Simulation summary

GGA-PBEsol gives GaScIn2N4 (Cm) (-2% biaxial strain in the (100) plane) a ΔE vs. the undeformed cell of 12.67 meV atom⁻¹ and an avg. in-plane stress (+ = tension) of -9.154 GPa.
OFR2 predicts that MgZn5S3Se3 (P3m1) (+2.4% (0001) biaxial strain, out-of-plane dimension fixed) has a ΔE vs. the undeformed cell of 12.07 meV atom⁻¹ and an avg. in-plane stress (+ = tension) of 3.759 GPa.
GGA-PBEsol predicts that Cs2PbBr4 (C2/m) (biaxial ε∥ = +2%, (010) plane) has a ΔE vs. the undeformed cell of 2.525 meV atom⁻¹ and an avg. in-plane stress (+ = tension) of 0.513 GPa.
PET-OMat-S (machine-learned potential) predicts that Pt2B (P63/mmc) (biaxial ε∥ = +1.5%, (0001) plane) has a ΔE vs. the undeformed cell of 3.994 meV atom⁻¹ and an avg. in-plane stress (+ = tension) of 3.327 GPa.
GGA-PBEsol gives ordered AlP0.5Sb0.5 (Pmc21) (biaxial ε∥ = -0.5%, (001) plane) a ΔE vs. the undeformed cell of 0.596 meV atom⁻¹ and an avg. in-plane stress (+ = tension) of -0.749 GPa.
GGA-PBEsol gives ordered Cd0.5Zn0.5S0.5Se0.5 (P3m1) (-2.4% (0001) biaxial strain, out-of-plane dimension fixed) a ΔE vs. the undeformed cell of 12.51 meV atom⁻¹ and an avg. in-plane stress (+ = tension) of -3.728 GPa.
r²SCAN predicts that LiAuH2 (R-3m) (-1% uniaxial strain along [11-20]) has a ΔE vs. the undeformed cell of 0.157 meV atom⁻¹ and a longitudinal stress in uniaxial tension (+) or compression (−) of -0.474 GPa.
PET-OMat-S (machine-learned potential) predicts that zincblende BeS (biaxial ε∥ = +1.5%, (001) plane) has a ΔE vs. the undeformed cell of 3.271 meV atom⁻¹ and an avg. in-plane stress (+ = tension) of 2.405 GPa.
r2SCAN+D3(BJ) predicts that Ga2SeS (R3m) (+1% biaxial strain in the (0001) plane) has a ΔE vs. the undeformed cell of 1.721 meV atom⁻¹ and an avg. in-plane stress (+ = tension) of 1.293 GPa.
PET-OMat-S (machine-learned potential) gives ordered Zn0.25Cd0.75S0.25Se0.5Te0.25 (Cm) (+1% uniaxial strain parallel to [010]) a ΔE vs. the undeformed cell of 0.420 meV atom⁻¹ and a longitudinal stress in uniaxial tension (+) or compression (−) of 0.465 GPa.
HSE predicts that Sn2GePb5 (Pm) (+3% biaxial strain in the (001) plane) (remark: doubtful) has a ΔE vs. the undeformed cell of 14.50 meV atom⁻¹.
LDA predicts that YAlN2 (P3m1) (-1.5% uniaxial strain along [1-100]) has a ΔE vs. the undeformed cell of 1.251 meV atom⁻¹ and a longitudinal stress in uniaxial tension (+) or compression (−) of -1.947 GPa.